Computed values

formula  space group  case  functional  ²⁷Al nuclear quadrupole coupling constant (NQCC) [MHz]  net spin within the atom's Voronoi cell [electrons]
wurtzite AlN  P63mc  Ca on Al's site next to Zr on Al's site, charge +1, spin 1/2, about C1 symmetry, nucleus: Al with 4 N at 1.85 to 1.90 Å, 1.9 Å from the atom with the most spin, the higher in isotropic coupling's size of 2 such  r2SCAN on HSE06 geometries  5.88  -0.006